First-principles data

DFT-r2SCAN gives a (001) slab of V$_{2}$Se (vanadium selenide) (C2/m, monoclinic) (outermost layer VSe, subsurface Se) a displacement of surface selenium atoms away from the middle of the slab of 0.07 Å and a displacement of surface vanadium atoms away from the middle of the slab of -0.24 Å. DFT-r2SCAN gives a (10$\bar{1}$2) slab of Nb$_{5}$N$_{6}$ (niobium nitride) (P6$_{3}$/mcm, hexagonal) (outermost layer N, subsurface Nb, N and Nb) a displacement of surface nitrogen atoms away from the middle of the slab of -0.05 Å. DFT-r2SCAN gives the (001) surface of WGe2 (I4/mmm) (ending in Ge over W) a displacement of surface germanium atoms away from the middle of the slab of 0.04 Å. DFT-r2SCAN gives a (100) slab of rock-salt praseodymium(II) oxide (outermost layer PrO, subsurface PrO) a displacement of surface praseodymium atoms away from the middle of the slab of -0.03 Å and a displacement of surface oxygen atoms away from the middle of the slab of -0.03 Å. DFT-r2SCAN predicts that a (112) slab of La-Mg-Ni-Sn compound LaMgNiSn$_{2}$ (P4/nmm, tetragonal) (outermost layer Ni, subsurface Sn) has a displacement of surface nickel atoms away from the middle of the slab of -0.69 Å. DFT-r2SCAN predicts that a (110) slab of CsCl-type cobalt monoaluminide (outermost layer CoAl, subsurface CoAl) has a displacement of surface cobalt atoms away from the middle of the slab of -0.01 Å and a displacement of surface aluminum atoms away from the middle of the slab of 0.05 Å. DFT-r2SCAN predicts that a (10$\bar{1}$) slab of CuTi(PO$_{4}$)$_{2}$ (P2$_{1}$/m, monoclinic) (outermost layer 2 O, subsurface O) has a displacement of surface oxygen atoms away from the middle of the slab of -0.06 Å. DFT-r2SCAN predicts that a (001) slab of scheelite-type sodium rhenate(VII) (outermost layer 2 O, subsurface NaRe) has a displacement of surface oxygen atoms away from the middle of the slab of 0.02 Å. DFT-r2SCAN gives a (100) slab of BaPt$_{2}$S$_{3}$ (barium platinum sulfide) (P4$_{1}$2$_{1}$2, tetragonal) (outermost layer Pt, subsurface S) a displacement of surface platinum atoms away from the middle of the slab of -0.21 Å. DFT-r2SCAN gives a (100) slab of cubic GaV$_{4}$S$_{8}$ (outermost layer 4 S, subsurface 2 V) a displacement of surface sulfur atoms away from the middle of the slab of 0.05 Å. DFT-r2SCAN predicts that a (110) slab of orthorhombic Mo$_{9}$Se$_{11}$ (outermost layer Se, subsurface Mo, 2 Se, Se, 2 Mo and 2 Mo) has a displacement of surface selenium atoms away from the middle of the slab of -0.22 Å. DFT-r2SCAN gives the (001) surface of HoRh2Ge2 (I4/mmm) (ending in half a plane of Ho over Ge) a displacement of surface holmium atoms away from the middle of the slab of -0.60 Å. r²SCAN+rVV10 gives a (110) slab of AgNb$_{2}$PS$_{10}$ (C2/c, monoclinic) (outermost layer S, subsurface AgS$_{3}$, P, Ag and S) a displacement of surface sulfur atoms away from the middle of the slab of 0.06 Å. DFT-r2SCAN predicts that a (10$\bar{1}$7) slab of Nb-W-Mo compound Nb$_{2}$W$_{3}$Mo$_{2}$ (R$\bar{3}$m, rhombohedral) (outermost layer Nb$_{2}$W$_{3}$Mo$_{2}$, subsurface Nb$_{2}$W$_{3}$Mo$_{2}$) has a displacement of surface niobium atoms away from the middle of the slab of 0.04 Å, a displacement of surface tungsten atoms away from the middle of the slab of -0.12 Å and a displacement of surface molybdenum atoms away from the middle of the slab of -0.07 Å. r²SCAN+rVV10 gives a (0001) slab of Bi$_{4}$As$_{2}$Se$_{3}$ (P$\bar{3}$m1, trigonal) (outermost layer Se, subsurface Bi) a displacement of surface selenium atoms away from the middle of the slab of 0.00 Å. r²SCAN+rVV10 predicts that a (0001) slab of InSbSe$_{2}$ (R$\bar{3}$m, rhombohedral) (outermost layer a half layer of In, subsurface Se) has a displacement of surface indium atoms away from the middle of the slab of -0.05 Å. DFT-r2SCAN predicts that the (11-26) surface of rhombohedral Cr2Se3 (R-3) (ending in 3 Se over Cr) has a displacement of surface selenium atoms away from the middle of the slab of 0.01 Å. DFT-r2SCAN predicts that a (010) slab of HfZrO (hafnium zirconium oxide) (P2$_{1}$/c, monoclinic) (outermost layer a half layer of O, subsurface HfZr) has a displacement of surface oxygen atoms away from the middle of the slab of -0.14 Å. DFT-r2SCAN gives the (0001) surface of MgRhTeO6 (P-31c) (ending in half a plane of Mg over 3 O) a displacement of surface magnesium atoms away from the middle of the slab of -1.60 Å. r²SCAN+rVV10 gives a (100) slab of Ga$_{3}$Cl$_{7}$ (trigallium heptachloride) (Pna2$_{1}$, orthorhombic) (outermost layer a half layer of Cl, subsurface Cl) a displacement of surface chlorine atoms away from the middle of the slab of -0.03 Å. r²SCAN+rVV10 predicts that the (10-1) surface of BiTeSe (C2/m) (ending in Te over Bi) has a displacement of surface tellurium atoms away from the middle of the slab of -0.43 Å. DFT-r2SCAN predicts that a (100) slab of Hf$_{2}$Nb$_{2}$C$_{3}$ (hafnium niobium carbide) (C2/m, monoclinic) (outermost layer a half layer of C, subsurface Hf) has a displacement of surface carbon atoms away from the middle of the slab of -0.20 Å. DFT-r2SCAN predicts that a (103) slab of LiErO$_{2}$ (lithium erbium oxide) (I4$_{1}$/amd, tetragonal) (outermost layer Li, subsurface O and O) has a displacement of surface lithium atoms away from the middle of the slab of -0.49 Å. r²SCAN+rVV10 gives the (100) surface of Cs3SbS4·H2O (P21/c) (ending in S over Cs) a displacement of surface sulfur atoms away from the middle of the slab of -0.01 Å. DFT-r2SCAN gives a (001) slab of BaBiO(BO$_{3}$) (Pnma, orthorhombic) (outermost layer Ba, subsurface 2 O) a displacement of surface barium atoms away from the middle of the slab of -0.15 Å. DFT-r2SCAN gives a (010) slab of HgP$_{2}$ (mercury phosphide) (Pna2$_{1}$, orthorhombic) (outermost layer P, subsurface Hg) a displacement of surface phosphorus atoms away from the middle of the slab of -0.57 Å. DFT-r2SCAN predicts that a (201) slab of Sc$_{4}$P$_{3}$S (Cmmm, orthorhombic) (outermost layer Sc$_{4}$P$_{3}$S, subsurface Sc$_{4}$P$_{3}$S) has a displacement of surface scandium atoms away from the middle of the slab of -0.13 Å, a displacement of surface phosphorus atoms away from the middle of the slab of 0.10 Å and a displacement of surface sulfur atoms away from the middle of the slab of 0.03 Å. DFT-r2SCAN predicts that the (110) surface of InGaN2 (Pmc21) (ending in InGaN2 over InGaN2) has a displacement of surface gallium atoms away from the middle of the slab of -0.37 Å and a displacement of surface indium atoms away from the middle of the slab of -0.14 Å. DFT-r2SCAN predicts that a (11$\bar{1}$) slab of fergusonite yttrium orthoniobate (C2/c, monoclinic) (outermost layer O, subsurface Y) has a displacement of surface oxygen atoms away from the middle of the slab of 0.07 Å. r²SCAN+U predicts that the (101) surface of BaMnO(BO3) (Pnma) (ending in O (out of BaO3) over B, Ba, BaO2 (out of BaO3) and O) has a displacement of surface oxygen atoms away from the middle of the slab of -0.42 Å. r²SCAN+rVV10 gives the (010) surface of CdZnTe2 (Cm) (ending in CdZnTe2 over CdZnTe2) a displacement of surface zinc atoms away from the middle of the slab of -0.61 Å and a displacement of surface cadmium atoms away from the middle of the slab of -0.52 Å. DFT-r2SCAN predicts that the (010) surface of Ti3SiN (Cmcm) (ending in half a plane of Si over half a plane of Si and 2 Ti) has a displacement of surface silicon atoms away from the middle of the slab of -0.10 Å.